Simulation summary

formula & system & functional & remark & ¹⁷O quadrupolar coupling constant C_Q [MHz] & EFG asymmetry parameter η \\
\hline
amorphous InGaZnO4 (cooled at 3 K/ps) & O atom (bonded to 1 In and 3 Ga; 3.97 Å from the defect) at interstitial H (charge +1; as a hydroxyl; nearest metals Ga at 2.4 Å, In at 2.6 Å, Zn at 2.7 Å, Zn at 2.7 Å and Ga at 2.9 Å) & r²SCAN & such values missed their lab check; a learned potential made the glass & -3.13 & 0.12 \\